Relaxed structures from a DFT study of interstitial B at the coincidence interface of tetragonal MoSi2(110) with Ti(0001)

They can include metastable forms and reference structures, such as a clean host or a free molecule. Learned potentials proposed many of the starting structures, and made any amorphous part.

A periodic cell (BMo24Si48Ti36), relaxed in r2SCAN with the first 21 atoms held:
109
Lattice="9.0347 0 0 4.4959 7.8367 0 -0.3944 -0.2284 22.7739" pbc="T T T"
Ti 10.515 4.364 19.083
Ti 2.944 1.772 19.324
Ti 8.995 6.924 19.324
Ti 9.066 1.795 19.374
Ti 4.445 4.382 19.382
Ti 7.566 4.385 19.374
Ti 12.007 6.927 19.382
Ti 5.987 1.741 19.536
Ti 5.987 6.974 19.546
Si 1.507 1.673 21.552
Si 3.768 3.001 21.553
Si 8.192 3.019 21.574
Mo 10.505 4.358 21.635
Si 3.793 5.704 21.577
Si 8.194 5.726 21.552
Si 10.471 7.027 21.553
Mo 8.253 0.445 21.748
Mo 5.99 4.352 21.748
Mo 3.745 0.443 21.766
Si 5.981 1.738 21.974
Si 6.003 6.984 21.979
Si 7.526 0.01 1.15
Mo 3 2.631 1.149
Si 9.785 3.941 1.077
Si 12.013 5.232 1.078
Mo 9.768 6.545 1.148
Si 3.039 0.034 1.233
Si 5.238 1.308 1.233
Si 9.779 1.329 1.151
Mo 7.543 2.643 1.209
Si 5.251 3.938 1.15
Si 7.516 5.236 1.151
Mo 5.225 6.533 1.206
Mo 4.138 0.671 3.441
Mo 8.652 0.668 3.431
Si 1.881 1.989 3.411
Si 6.41 1.987 3.447
Si 4.111 3.28 3.411
Si 8.642 3.28 3.436
Mo 6.382 4.588 3.431
Mo 10.897 4.586 3.409
Si 4.116 5.891 3.422
Si 8.654 5.894 3.411
Si 6.361 7.191 3.432
Si 10.883 7.186 3.41
Si 3.02 0.024 5.672
Si 7.533 0.029 5.693
Si 0.727 1.322 5.694
Si 5.265 1.324 5.685
Mo 3 2.627 5.674
Mo 7.519 2.63 5.696
Si 5.27 3.935 5.692
Si 9.773 3.935 5.668
Si 2.971 5.228 5.658
Si 7.5 5.226 5.696
Mo 5.245 6.544 5.664
Mo 9.764 6.547 5.673
Mo 4.156 0.682 7.902
Mo 10.873 4.57 7.894
Si 4.146 5.908 7.868
Si 6.344 7.183 7.875
Mo 8.648 0.668 7.954
Si 1.865 1.977 7.954
Si 6.405 1.985 8.029
Si 4.132 3.278 7.956
Si 8.632 3.272 8.033
Mo 6.382 4.583 7.958
Si 8.638 5.885 7.95
Si 10.89 7.206 7.953
Si 2.993 -0.002 9.913
Si 3.004 5.253 9.893
Mo 2.997 2.63 10.13
Mo 5.239 6.542 10.111
Mo 9.761 6.549 10.127
Si 7.56 -0.035 10.325
Si 0.803 1.249 10.324
Si 5.196 1.308 10.277
Mo 7.523 2.626 10.253
Si 9.839 3.961 10.311
Si 7.462 5.307 10.311
Si 5.208 3.989 10.354
Ti 2.9 0.061 12.342
Ti 3.045 5.193 12.305
Ti 6.003 0.097 12.43
Ti 1.419 2.571 12.491
Ti 4.537 2.605 12.515
Ti 8.927 5.17 12.454
Ti 0.007 0.064 12.551
Ti 6.038 5.218 12.573
Ti 7.506 2.627 12.821
B 10.529 6.114 13.589
Ti 3.004 1.702 14.756
Ti 10.538 4.308 14.791
Ti 4.5 4.354 14.785
Ti 6.024 6.996 14.806
Ti 8.959 7.018 14.794
Ti 9.039 1.714 14.856
Ti 5.963 1.763 14.889
Ti 7.453 4.366 14.895
Ti 12.038 7.005 14.879
Ti 9.008 5.267 17.045
Ti 2.955 -0.012 17.119
Ti 1.502 2.574 17.059
Ti 4.526 2.635 17.143
Ti 3.042 5.242 17.054
Ti 0.066 -0.005 17.178
Ti 6.005 0.072 17.159
Ti 7.496 2.589 17.187
Ti 5.984 5.311 17.161

A periodic cell (BMo24Si48Ti36), relaxed in r2SCAN with the first 21 atoms held:
109
Lattice="9.0347 0 0 4.4959 7.8367 0 -0.3944 -0.2284 22.7739" pbc="T T T"
Ti 10.515 4.364 19.083
Ti 2.944 1.772 19.324
Ti 8.995 6.924 19.324
Ti 9.066 1.795 19.374
Ti 4.445 4.382 19.382
Ti 7.566 4.385 19.374
Ti 12.007 6.927 19.382
Ti 5.987 1.741 19.536
Ti 5.987 6.974 19.546
Si 1.507 1.673 21.552
Si 3.768 3.001 21.553
Si 8.192 3.019 21.574
Mo 10.505 4.358 21.635
Si 3.793 5.704 21.577
Si 8.194 5.726 21.552
Si 10.471 7.027 21.553
Mo 8.253 0.445 21.748
Mo 5.99 4.352 21.748
Mo 3.745 0.443 21.766
Si 5.981 1.738 21.974
Si 6.003 6.984 21.979
Si 7.518 0.013 1.15
Si 9.778 3.946 1.078
Si 12.005 5.235 1.078
Si 3.031 0.038 1.235
Si 5.229 1.312 1.234
Si 9.772 1.333 1.151
Mo 2.992 2.635 1.155
Mo 7.535 2.646 1.212
Si 5.243 3.942 1.151
Si 7.507 5.24 1.153
Mo 5.217 6.537 1.21
Mo 9.76 6.548 1.154
Mo 4.122 0.677 3.448
Mo 8.637 0.675 3.435
Si 1.867 1.997 3.414
Si 6.393 1.995 3.447
Si 4.097 3.288 3.413
Si 8.626 3.287 3.438
Mo 6.366 4.595 3.44
Mo 10.882 4.593 3.419
Si 4.102 5.897 3.427
Si 8.638 5.901 3.415
Si 6.345 7.198 3.437
Si 10.866 7.191 3.409
Si 3.001 0.032 5.683
Si 7.504 0.035 5.673
Si 0.703 1.33 5.692
Si 5.239 1.333 5.692
Mo 2.979 2.638 5.685
Mo 7.494 2.638 5.704
Si 5.248 3.946 5.705
Si 9.755 3.948 5.668
Si 2.95 5.236 5.672
Si 7.474 5.237 5.704
Mo 5.222 6.557 5.679
Mo 9.741 6.556 5.688
Mo 4.125 0.688 7.925
Mo 8.607 0.685 7.94
Si 1.854 1.995 7.925
Mo 10.855 4.585 7.919
Si 4.119 5.918 7.882
Si 6.324 7.2 7.894
Si 6.358 1.997 8.023
Si 4.103 3.282 7.987
Si 8.589 3.306 8.004
Mo 6.351 4.597 7.979
Si 8.622 5.896 7.964
Si 10.862 7.214 7.963
Si 2.998 5.256 9.93
Si 7.562 7.712 9.945
Si 9.563 1.516 10.069
Mo 5.259 6.602 10.13
Mo 2.94 2.602 10.167
Mo 7.423 2.658 10.25
Mo 9.772 6.544 10.165
Si 7.534 -0.052 10.379
Si 5.191 1.284 10.358
Si 5.146 4.036 10.386
Si 9.831 4.003 10.377
Si 7.479 5.26 10.353
B 1.797 0.674 11.215
Ti 3.07 5.223 12.37
Ti 3.33 0.022 12.504
Ti 1.535 2.538 12.543
Ti 0.109 0.05 12.569
Ti 6.145 0.092 12.593
Ti 4.658 2.634 12.576
Ti 9.001 5.15 12.584
Ti 6.11 5.165 12.623
Ti 7.604 2.601 12.815
Ti 10.615 4.37 14.733
Ti 3.091 1.719 14.804
Ti 4.526 4.369 14.805
Ti 6.108 7.003 14.828
Ti 9.087 6.975 14.807
Ti 12.103 6.958 14.79
Ti 6.004 1.727 14.887
Ti 9.067 1.718 14.884
Ti 7.534 4.361 14.893
Ti 1.535 2.609 17.038
Ti 9.041 5.241 17.046
Ti 3.05 5.256 17.038
Ti 2.988 -0.022 17.121
Ti 0.081 -0.032 17.163
Ti 6.068 0.036 17.153
Ti 4.566 2.621 17.16
Ti 7.499 2.594 17.191
Ti 6.017 5.305 17.165

A periodic cell (BMo24Si48Ti36), relaxed in r2SCAN with the first 21 atoms held:
109
Lattice="9.0347 0 0 4.4959 7.8367 0 -0.3944 -0.2284 22.7739" pbc="T T T"
Ti 10.515 4.364 19.083
Ti 2.944 1.772 19.324
Ti 8.995 6.924 19.324
Ti 9.066 1.795 19.374
Ti 4.445 4.382 19.382
Ti 7.566 4.385 19.374
Ti 12.007 6.927 19.382
Ti 5.987 1.741 19.536
Ti 5.987 6.974 19.546
Si 1.507 1.673 21.552
Si 3.768 3.001 21.553
Si 8.192 3.019 21.574
Mo 10.505 4.358 21.635
Si 3.793 5.704 21.577
Si 8.194 5.726 21.552
Si 10.471 7.027 21.553
Mo 8.253 0.445 21.748
Mo 5.99 4.352 21.748
Mo 3.745 0.443 21.766
Si 5.981 1.738 21.974
Si 6.003 6.984 21.979
Si 9.8 3.923 1.083
Si 2.993 5.213 1.083
Si 3.053 0.014 1.24
Si 7.54 -0.008 1.156
Si 0.758 1.311 1.158
Si 5.252 1.288 1.24
Mo 3.014 2.614 1.159
Mo 7.555 2.624 1.215
Si 5.265 3.921 1.158
Si 7.529 5.218 1.155
Mo 5.24 6.516 1.214
Mo 9.783 6.527 1.158
Mo 8.679 0.633 3.446
Si 1.908 1.953 3.426
Si 4.137 3.244 3.423
Si 8.668 3.244 3.445
Mo 6.408 4.552 3.446
Mo 10.924 4.551 3.426
Si 4.146 5.857 3.439
Si 8.68 5.858 3.422
Si 6.388 7.156 3.448
Si 10.91 7.151 3.42
Mo 4.163 0.635 3.458
Si 6.435 1.95 3.46
Si 3.058 -0.027 5.703
Si 7.577 -0.022 5.705
Si 0.771 1.268 5.717
Si 5.296 1.27 5.715
Mo 3.039 2.573 5.698
Mo 7.556 2.576 5.714
Si 5.304 3.882 5.706
Si 9.813 3.883 5.682
Si 3.013 5.177 5.676
Si 7.535 5.174 5.713
Mo 5.287 6.494 5.692
Mo 9.801 6.498 5.692
Mo 10.932 4.502 7.911
Si 4.201 5.838 7.897
Si 6.411 7.121 7.939
Si 10.947 7.136 7.944
Mo 4.194 0.611 7.964
Mo 8.706 0.602 7.987
Si 1.924 1.909 7.993
Si 6.459 1.916 8.025
Si 4.179 3.204 7.994
Si 8.687 3.203 8.035
Mo 6.432 4.512 7.981
Si 8.685 5.819 7.956
Si 3.081 5.152 9.934
Mo 9.865 6.458 10.104
Si 7.576 7.705 10.104
Mo 3.026 2.579 10.184
Mo 5.309 6.466 10.158
Si 5.316 1.233 10.269
Mo 7.58 2.529 10.268
Si 9.869 3.93 10.302
Si 7.502 5.157 10.271
Si 12.111 7.698 10.308
Si 0.825 1.219 10.379
Si 5.254 3.905 10.446
B 8.819 7.669 11.759
Ti 2.958 5.238 12.383
Ti 8.953 5.315 12.444
Ti 6.27 0.183 12.519
Ti 2.375 0.293 12.499
Ti 4.44 2.379 12.527
Ti 8.873 0.102 12.624
Ti 10.319 2.738 12.555
Ti 5.998 5.329 12.594
Ti 7.379 2.841 12.801
Ti 8.825 7.253 14.482
Ti 4.447 4.363 14.73
Ti 10.443 4.52 14.734
Ti 8.937 1.762 14.834
Ti 2.88 1.869 14.833
Ti 5.942 1.831 14.894
Ti 7.491 4.509 14.878
Ti 5.897 7.037 14.896
Ti 11.961 6.97 14.853
Ti 1.414 2.653 17.043
Ti 3.033 5.241 17.037
Ti 8.974 5.387 17.005
Ti 2.95 -0.002 17.103
Ti 5.942 0.053 17.111
Ti 0.006 0.046 17.174
Ti 7.468 2.63 17.188
Ti 4.505 2.676 17.154
Ti 5.928 5.308 17.158

A periodic cell (BMo24Si48Ti36), relaxed in r2SCAN with the first 21 atoms held:
109
Lattice="9.0347 0 0 4.4959 7.8367 0 -0.3944 -0.2284 22.7739" pbc="T T T"
Ti 10.515 4.364 19.083
Ti 2.944 1.772 19.324
Ti 8.995 6.924 19.324
Ti 9.066 1.795 19.374
Ti 4.445 4.382 19.382
Ti 7.566 4.385 19.374
Ti 12.007 6.927 19.382
Ti 5.987 1.741 19.536
Ti 5.987 6.974 19.546
Si 1.507 1.673 21.552
Si 3.768 3.001 21.553
Si 8.192 3.019 21.574
Mo 10.505 4.358 21.635
Si 3.793 5.704 21.577
Si 8.194 5.726 21.552
Si 10.471 7.027 21.553
Mo 8.253 0.445 21.748
Mo 5.99 4.352 21.748
Mo 3.745 0.443 21.766
Si 5.981 1.738 21.974
Si 6.003 6.984 21.979
Si 9.797 3.938 1.08
Si 2.989 5.228 1.08
Si 3.05 0.03 1.235
Si 7.538 0.007 1.153
Si 0.755 1.325 1.153
Si 5.249 1.304 1.236
Mo 3.012 2.628 1.155
Mo 7.554 2.639 1.211
Si 5.262 3.935 1.153
Si 7.527 5.233 1.151
Mo 5.236 6.53 1.212
Mo 9.781 6.542 1.155
Mo 4.159 0.664 3.45
Mo 8.675 0.662 3.44
Si 1.902 1.982 3.416
Si 6.434 1.98 3.45
Si 4.131 3.273 3.416
Si 8.666 3.273 3.439
Mo 6.404 4.581 3.436
Mo 10.919 4.58 3.42
Si 4.138 5.884 3.43
Si 8.678 5.888 3.412
Si 6.382 7.185 3.44
Si 10.906 7.179 3.417
Si 3.051 0.016 5.687
Si 7.568 0.019 5.707
Si 0.758 1.311 5.707
Si 5.295 1.312 5.684
Mo 3.03 2.617 5.688
Mo 7.553 2.621 5.705
Si 5.304 3.926 5.696
Si 9.81 3.927 5.682
Si 3 5.22 5.674
Si 7.538 5.22 5.678
Mo 5.275 6.533 5.679
Mo 9.796 6.538 5.689
Mo 4.19 0.671 7.921
Si 4.157 3.262 7.934
Mo 6.432 4.568 7.942
Mo 10.92 4.566 7.928
Si 4.177 5.89 7.898
Si 6.379 7.168 7.883
Mo 8.692 0.657 7.978
Si 1.904 1.974 7.989
Si 6.457 1.953 8.01
Si 8.686 3.26 8.028
Si 8.677 5.875 7.964
Si 10.921 7.193 7.969
Si 3.012 -0.009 9.919
Si 2.962 5.359 9.959
Si 5.47 3.761 10.098
Mo 5.251 6.495 10.134
Mo 3.067 2.665 10.17
Mo 9.784 6.534 10.162
Mo 7.614 2.595 10.253
Si 7.569 -0.005 10.355
Si 0.874 1.217 10.383
Si 5.212 1.242 10.36
Si 9.847 3.969 10.371
Si 7.522 5.323 10.38
B 4.216 4.593 11.295
Ti 2.936 0.061 12.346
Ti 4.519 2.626 12.518
Ti 11.631 5.26 12.505
Ti -0.039 0.069 12.617
Ti 6.003 0.127 12.585
Ti 1.343 2.582 12.579
Ti 8.841 5.127 12.619
Ti 5.996 5.218 12.573
Ti 7.457 2.615 12.814
Ti 2.954 1.703 14.741
Ti 8.924 7.022 14.735
Ti 10.424 4.347 14.821
Ti 4.37 4.414 14.798
Ti 6.015 7.008 14.804
Ti 11.942 7.006 14.815
Ti 8.954 1.731 14.888
Ti 5.897 1.767 14.892
Ti 7.363 4.366 14.901
Ti 8.946 5.289 17.047
Ti 2.947 -0.012 17.099
Ti 1.477 2.585 17.053
Ti 4.485 2.669 17.128
Ti 2.995 5.272 17.058
Ti 0.019 -0.021 17.164
Ti 5.976 0.046 17.154
Ti 7.458 2.597 17.19
Ti 5.93 5.297 17.156

A periodic cell (BMo24Si48Ti36), relaxed in r2SCAN with the first 21 atoms held:
109
Lattice="9.0347 0 0 4.4959 7.8367 0 -0.3944 -0.2284 22.7739" pbc="T T T"
Ti 10.515 4.364 19.083
Ti 2.944 1.772 19.324
Ti 8.995 6.924 19.324
Ti 9.066 1.795 19.374
Ti 4.445 4.382 19.382
Ti 7.566 4.385 19.374
Ti 12.007 6.927 19.382
Ti 5.987 1.741 19.536
Ti 5.987 6.974 19.546
Si 1.507 1.673 21.552
Si 3.768 3.001 21.553
Si 8.192 3.019 21.574
Mo 10.505 4.358 21.635
Si 3.793 5.704 21.577
Si 8.194 5.726 21.552
Si 10.471 7.027 21.553
Mo 8.253 0.445 21.748
Mo 5.99 4.352 21.748
Mo 3.745 0.443 21.766
Si 5.981 1.738 21.974
Si 6.003 6.984 21.979
Si 5.249 3.929 1.15
Si 9.785 3.933 1.078
Si 12.012 5.223 1.078
Si 3.039 0.025 1.235
Si 7.525 0.001 1.151
Si 0.743 1.319 1.154
Si 5.237 1.298 1.234
Mo 2.998 2.623 1.154
Mo 7.542 2.634 1.212
Si 7.515 5.228 1.151
Mo 5.224 6.524 1.21
Mo 9.768 6.536 1.155
Mo 4.135 0.653 3.448
Mo 8.65 0.65 3.44
Si 1.879 1.972 3.416
Si 6.408 1.968 3.447
Si 4.106 3.262 3.41
Si 8.64 3.261 3.438
Mo 6.38 4.571 3.435
Mo 10.896 4.569 3.419
Si 4.114 5.875 3.428
Si 8.654 5.878 3.414
Si 6.359 7.174 3.437
Si 10.883 7.169 3.413
Si 3.018 0.002 5.684
Si 7.531 0.004 5.705
Si 0.723 1.292 5.704
Si 5.26 1.297 5.692
Mo 2.996 2.602 5.688
Mo 7.514 2.603 5.704
Si 5.261 3.907 5.673
Si 9.775 3.912 5.669
Si 2.968 5.205 5.672
Si 7.496 5.199 5.692
Mo 5.244 6.519 5.679
Mo 9.763 6.523 5.685
Mo 4.147 0.65 7.924
Mo 6.374 4.54 7.941
Mo 10.876 4.548 7.92
Si 4.141 5.88 7.882
Si 8.646 5.867 7.925
Si 6.35 7.154 7.894
Mo 8.645 0.636 7.979
Si 6.393 1.937 8.023
Si 1.867 1.96 7.965
Si 4.125 3.247 7.963
Si 8.638 3.22 8.004
Si 10.881 7.178 7.987
Si 2.915 0.135 9.944
Si 3.009 5.237 9.929
Si 7.571 4.955 10.069
Mo 5.303 6.527 10.131
Mo 3.003 2.634 10.166
Mo 9.713 6.507 10.167
Mo 7.497 2.53 10.25
Si 0.747 1.286 10.353
Si 5.195 1.277 10.358
Si 9.863 3.949 10.378
Si 5.202 3.975 10.378
Si 12.055 7.705 10.387
B 7.471 6.475 11.215
Ti 3.017 5.311 12.371
Ti 3.172 0.292 12.502
Ti 8.958 5.319 12.54
Ti -0.014 0.142 12.621
Ti 6.101 0.142 12.578
Ti 1.405 2.659 12.586
Ti 4.635 2.697 12.591
Ti 6.09 5.32 12.57
Ti 7.537 2.714 12.816
Ti 10.565 4.45 14.733
Ti 3.035 1.827 14.805
Ti 4.52 4.445 14.792
Ti 12.038 7.002 14.804
Ti 6.069 7.064 14.828
Ti 9.019 7.074 14.804
Ti 5.979 1.764 14.887
Ti 9.028 1.775 14.895
Ti 7.502 4.424 14.881
Ti 1.51 2.649 17.045
Ti 3.034 5.283 17.038
Ti 9.018 5.284 17.038
Ti 2.963 0.02 17.121
Ti 0.059 -0.008 17.167
Ti 6.045 0.071 17.159
Ti 7.479 2.628 17.19
Ti 4.548 2.658 17.154
Ti 6.008 5.336 17.163

A periodic cell (BMo24Si48Ti36), relaxed in r2SCAN with the first 21 atoms held:
109
Lattice="9.0347 0 0 4.4959 7.8367 0 -0.3944 -0.2284 22.7739" pbc="T T T"
Ti 10.515 4.364 19.083
Ti 2.944 1.772 19.324
Ti 8.995 6.924 19.324
Ti 9.066 1.795 19.374
Ti 4.445 4.382 19.382
Ti 7.566 4.385 19.374
Ti 12.007 6.927 19.382
Ti 5.987 1.741 19.536
Ti 5.987 6.974 19.546
Si 1.507 1.673 21.552
Si 3.768 3.001 21.553
Si 8.192 3.019 21.574
Mo 10.505 4.358 21.635
Si 3.793 5.704 21.577
Si 8.194 5.726 21.552
Si 10.471 7.027 21.553
Mo 8.253 0.445 21.748
Mo 5.99 4.352 21.748
Mo 3.745 0.443 21.766
Si 5.981 1.738 21.974
Si 6.003 6.984 21.979
Si 9.783 3.933 1.079
Si 12.01 5.223 1.081
Si 3.036 0.025 1.237
Si 7.523 0 1.152
Si 5.234 1.298 1.235
Si 9.776 1.319 1.156
Mo 2.997 2.623 1.156
Mo 7.54 2.633 1.214
Si 5.247 3.93 1.153
Si 7.512 5.228 1.155
Mo 5.222 6.524 1.211
Mo 9.765 6.536 1.156
Mo 8.646 0.651 3.442
Si 1.877 1.972 3.418
Si 6.402 1.968 3.446
Si 4.105 3.263 3.421
Si 8.636 3.262 3.442
Mo 6.376 4.571 3.441
Mo 10.892 4.569 3.421
Si 4.111 5.874 3.43
Si 8.65 5.878 3.418
Si 6.356 7.174 3.44
Si 10.877 7.168 3.421
Mo 4.131 0.653 3.45
Si 3.014 0 5.689
Si 7.524 0.002 5.71
Si 0.719 1.292 5.703
Si 5.254 1.297 5.694
Mo 2.992 2.602 5.693
Mo 7.506 2.602 5.701
Si 5.262 3.911 5.707
Si 9.771 3.913 5.674
Si 2.962 5.203 5.674
Si 7.49 5.203 5.703
Mo 5.237 6.519 5.681
Mo 9.756 6.522 5.693
Mo 4.144 0.647 7.928
Si 8.587 3.221 7.95
Mo 10.863 4.543 7.924
Si 4.146 5.884 7.886
Si 6.339 7.153 7.894
Mo 8.635 0.637 7.972
Si 1.856 1.949 7.975
Si 6.378 1.941 8.042
Si 4.119 3.249 7.976
Mo 6.372 4.55 7.975
Si 8.632 5.856 7.98
Si 10.882 7.168 7.987
Si 2.979 -0.031 9.938
Si 3.044 5.222 9.941
Si 9.621 3.813 10.13
Mo 5.249 6.52 10.141
Mo 2.962 2.651 10.172
Mo 9.803 6.461 10.193
Mo 7.474 2.565 10.252
Si 7.565 -0.057 10.402
Si 0.79 1.221 10.367
Si 5.129 1.23 10.373
Si 5.245 3.962 10.381
Si 7.467 5.288 10.369
B 10.861 4.515 11.489
Ti 3.116 0.091 12.362
Ti 3.332 5.634 12.428
Ti 1.452 2.584 12.538
Ti 8.969 5.214 12.527
Ti 6.066 0.137 12.58
Ti 4.557 2.628 12.576
Ti 6.146 5.2 12.64
Ti 0.01 0.224 12.671
Ti 7.505 2.675 12.816
Ti 10.695 4.479 14.659
Ti 3.03 1.705 14.783
Ti 4.556 4.396 14.814
Ti 6.073 7.035 14.8
Ti 8.997 7.049 14.759
Ti 6.004 1.781 14.887
Ti 9.056 1.853 14.91
Ti 7.566 4.405 14.915
Ti 12.051 7.066 14.862
Ti 1.531 2.699 17.018
Ti 3.048 5.27 17.041
Ti 9.096 5.266 17.008
Ti 2.976 -0.014 17.107
Ti 0.098 0.011 17.162
Ti 6.024 0.079 17.159
Ti 4.556 2.647 17.154
Ti 7.473 2.606 17.197
Ti 6.014 5.34 17.165

A slab (BMo24Si48Ti36, net moment 11.4 μB), relaxed in r2SCAN with the first 21 atoms held:
109
Lattice="9.0347 0 0 4.4959 7.8367 0 0 0 33.43" pbc="T T F"
Ti 10.516 4.363 13.016
Ti 2.945 1.771 13.257
Ti 9.066 1.794 13.306
Ti 4.446 4.381 13.315
Ti 7.566 4.384 13.306
Ti 8.995 6.923 13.257
Ti 12.007 6.926 13.315
Ti 5.987 1.74 13.469
Ti 5.987 6.973 13.479
Si 1.507 1.672 15.484
Si 3.769 3 15.485
Si 8.193 3.018 15.507
Si 3.794 5.703 15.51
Si 8.194 5.725 15.484
Si 10.472 7.026 15.485
Mo 10.506 4.357 15.568
Mo 3.746 0.442 15.699
Mo 8.253 0.444 15.681
Mo 5.991 4.351 15.681
Si 5.982 1.737 15.907
Si 6.004 6.983 15.912
Ti 4.525 2.294 6.325
Ti 11.76 5.396 6.29
Ti 10.529 2.63 6.39
Ti 7.545 2.596 6.535
Ti 8.814 5.251 6.502
Ti 7.405 7.685 6.484
Ti 10.495 7.833 6.491
Ti 9.032 0.046 6.551
Ti 5.657 5.042 6.633
B 3.237 3.632 7.337
Ti 2.972 1.724 8.608
Ti 10.483 4.365 8.575
Ti 6.05 1.774 8.702
Ti 9.024 1.766 8.721
Ti 7.439 4.377 8.687
Ti 6.021 6.916 8.718
Ti 9.058 7.043 8.674
Ti 12.057 6.973 8.66
Ti 4.499 4.34 8.952
Ti 1.543 2.626 10.959
Ti 8.971 5.229 10.963
Ti 11.985 5.301 10.99
Ti 6.078 0.058 11.075
Ti 4.542 2.504 11.083
Ti 7.454 2.644 11.098
Ti 6.052 5.315 11.128
Ti 4.541 7.786 11.086
Ti 7.423 7.829 11.064
Si 9.394 3.714 17.79
Si 11.621 5.003 17.791
Si 4.844 1.078 17.946
Si 9.386 1.1 17.863
Mo 2.607 2.402 17.864
Mo 7.149 2.414 17.922
Si 4.858 3.71 17.862
Si 7.124 5.008 17.863
Mo 4.833 6.305 17.922
Mo 9.376 6.316 17.864
Si 7.14 7.641 17.948
Si 11.629 7.618 17.863
Si 1.489 1.76 20.129
Si 3.72 3.052 20.129
Mo 10.508 4.359 20.134
Si 8.262 5.666 20.129
Si 10.493 6.957 20.129
Mo 3.743 0.441 20.165
Mo 8.261 0.44 20.15
Si 6.014 1.756 20.161
Si 8.255 3.054 20.151
Mo 5.991 4.359 20.151
Si 3.726 5.664 20.151
Si 5.968 6.962 20.161
Si 4.865 1.091 22.416
Si 9.38 1.09 22.405
Mo 2.608 2.399 22.405
Mo 7.128 2.401 22.409
Si 4.87 3.711 22.405
Si 9.392 3.713 22.402
Si 7.112 5.007 22.405
Si 11.624 5.005 22.401
Mo 4.854 6.317 22.41
Mo 9.374 6.318 22.405
Si 7.117 7.627 22.416
Si 11.636 7.628 22.405
Mo 3.743 0.441 24.654
Mo 8.26 0.441 24.653
Si 1.497 1.756 24.689
Si 6.016 1.757 24.692
Si 3.719 3.044 24.689
Si 8.238 3.044 24.69
Mo 5.991 4.359 24.653
Mo 10.508 4.359 24.652
Si 3.744 5.674 24.69
Si 8.263 5.674 24.689
Si 5.966 6.961 24.692
Si 10.485 6.961 24.689
Mo 2.608 2.4 26.845
Mo 7.126 2.4 26.847
Mo 4.856 6.318 26.847
Mo 9.374 6.318 26.845
Si 4.843 1.077 26.925
Si 9.36 1.077 26.923
Si 4.891 3.722 26.923
Si 9.409 3.722 26.924
Si 7.091 4.996 26.923
Si 11.608 4.995 26.923
Si 7.139 7.64 26.925
Si 11.657 7.64 26.923

A slab (BMo24Si48Ti36, net moment 7.5 μB), relaxed in r2SCAN with the first 21 atoms held:
109
Lattice="9.0347 0 0 4.4959 7.8367 0 0 0 33.43" pbc="T T F"
Ti 10.516 4.363 13.016
Ti 2.945 1.771 13.257
Ti 9.066 1.794 13.306
Ti 4.446 4.381 13.315
Ti 7.566 4.384 13.306
Ti 8.995 6.923 13.257
Ti 12.007 6.926 13.315
Ti 5.987 1.74 13.469
Ti 5.987 6.973 13.479
Si 1.507 1.672 15.484
Si 3.769 3 15.485
Si 8.193 3.018 15.507
Si 3.794 5.703 15.51
Si 8.194 5.725 15.484
Si 10.472 7.026 15.485
Mo 10.506 4.357 15.568
Mo 3.746 0.442 15.699
Mo 8.253 0.444 15.681
Mo 5.991 4.351 15.681
Si 5.982 1.737 15.907
Si 6.004 6.983 15.912
B 9.163 6.774 5.798
Ti 2.993 0.123 6.409
Ti 6.168 0.253 6.474
Ti 1.65 2.71 6.549
Ti 7.388 2.728 6.538
Ti 6.151 5.374 6.532
Ti 11.652 5.498 6.508
Ti 4.495 2.72 6.696
Ti 4.545 7.752 6.666
Ti 8.926 4.947 6.816
Ti 9.081 7.059 8.543
Ti 8.997 1.878 8.625
Ti 4.445 4.607 8.586
Ti 2.969 1.668 8.769
Ti 6.052 1.735 8.811
Ti 10.684 4.283 8.802
Ti 6.149 6.956 8.77
Ti 11.96 7.036 8.799
Ti 7.288 4.26 8.868
Ti 8.988 5.32 10.898
Ti 0.073 0.053 11.046
Ti 10.469 2.555 11.012
Ti 4.54 2.749 11.017
Ti 3.067 5.274 11.027
Ti 5.937 0.054 11.091
Ti 7.518 2.527 11.131
Ti 5.936 5.309 11.125
Ti 7.504 7.781 11.073
Si 9.394 3.713 17.791
Si 11.622 5.004 17.791
Si 4.844 1.078 17.946
Si 9.387 1.099 17.863
Mo 2.608 2.402 17.863
Mo 7.15 2.413 17.922
Si 4.858 3.709 17.862
Si 7.124 5.007 17.862
Mo 4.834 6.305 17.922
Mo 9.376 6.315 17.865
Si 7.14 7.64 17.948
Si 11.629 7.617 17.862
Si 1.49 1.76 20.129
Si 3.72 3.052 20.129
Mo 10.509 4.358 20.135
Si 8.262 5.665 20.129
Si 10.493 6.957 20.129
Mo 3.744 0.441 20.165
Mo 8.261 0.44 20.151
Si 6.014 1.755 20.161
Si 8.256 3.054 20.151
Mo 5.991 4.359 20.151
Si 3.727 5.663 20.151
Si 5.969 6.962 20.161
Si 4.865 1.09 22.416
Si 9.381 1.09 22.405
Mo 2.609 2.399 22.405
Mo 7.129 2.401 22.41
Si 4.87 3.71 22.405
Si 9.393 3.712 22.401
Si 7.112 5.007 22.405
Si 11.624 5.005 22.401
Mo 4.854 6.316 22.41
Mo 9.374 6.318 22.405
Si 7.117 7.627 22.416
Si 11.636 7.627 22.405
Mo 3.743 0.44 24.655
Mo 8.261 0.44 24.653
Si 1.497 1.756 24.689
Si 6.016 1.756 24.692
Si 3.72 3.043 24.689
Si 8.239 3.044 24.69
Mo 5.991 4.358 24.653
Mo 10.509 4.358 24.652
Si 3.744 5.673 24.69
Si 8.263 5.674 24.689
Si 5.966 6.96 24.692
Si 10.485 6.961 24.689
Mo 2.608 2.399 26.845
Mo 7.127 2.4 26.847
Mo 4.856 6.317 26.847
Mo 9.374 6.317 26.845
Si 4.843 1.077 26.925
Si 9.361 1.077 26.923
Si 4.892 3.721 26.923
Si 9.409 3.722 26.924
Si 7.091 4.995 26.923
Si 11.608 4.995 26.923
Si 7.14 7.64 26.925
Si 11.657 7.64 26.923
